DFT results

We ran r2SCAN+rVV10 on C2H4 adsorbed on bare α-quartz SiO2(0001), closed by siloxane bridges (coverage 0.70 per nm², intact) (remark: not checked against measurements) and found that its adsorption energy, negative when adsorption is favourable is -0.18 eV.